Q: What does r2SCAN with semicore states give for an O atom (bonded to 1 In and 2 Ga at 1.89 to 2.20 Å) in amorphous InGaZnO4 (defect-free, quenched sample 1) (remark: such values missed their lab check; a learned potential made the glass)?
A: The oxygen-17 quadrupolar coupling C_Q is 4.93 MHz.